{"compound": "CsPbClI2", "space_group": "Pmmm", "method": "PBEsol0", "computed band gap [eV]": 3.7}
{"compound": "lithium hydroxide", "space_group": "P4/nmm", "system": "uniaxially strained by +0.75% along [100]", "experiment": "unstrained LiOH (P4/nmm): density = 1430 kg/m³; unstrained LiOH (tetragonal, P4/nmm): a = 3.56, c = 4.34 Å", "method": "PBE+D3(BJ)", "lattice constant c [Å]": 4.049, "density [g/cm³]": 1.587, "mean distance to the nearest neighbour [Å]": 1.295, "shortest distance from H to its first shell of neighbours [Å]": 0.970, "longest distance from H to its first shell of neighbours [Å]": 0.970, "mean transverse strain [%]": -0.228}
{"compound": "Cd₂HgTe₃", "space_group": "P3m1", "system": "under +1.5% shear between [1-100] and [11-20]", "method": "MACE-MPA-0 (machine-learned potential)", "energy relative to the unstrained cell [meV/atom]": 0.386, "shear stress [GPa]": 0.224}
{"compound": "Ta₂NbN₃", "space_group": "P-6", "method": "MACE-MPA-0 (machine-learned potential)", "shear modulus (Hill average) [GPa]": 99.37, "Young's modulus (Hill average) [GPa]": 273.1, "elastic constant C11 [GPa]": 485.8, "elastic constant C12 [GPa]": 319.6, "elastic constant C13 [GPa]": 266.6, "elastic constant C33 [GPa]": 581.9}
{"compound": "Fe₇Co₄Ni₃", "space_group": "P4/mmm", "system": "uniaxially strained by -2% along [001]", "method": "DFT (PBE)", "magnetic moment [μB per atom]": 2.0}
{"compound": "Ru2CB", "space_group": "R-3m", "method": "DFT (LDA)", "computed band gap [eV]": 0.0}
{"compound": "In3GaSe4", "space_group": "I422", "system": "at 0.5 GPa", "method": "DFT (r2SCAN)", "computed smallest direct gap [eV]": 0.231}
{"compound": "TaSi₅C₆", "space_group": "P3m1", "method": "DFT (PBE)", "formation energy [eV per atom]": -0.1}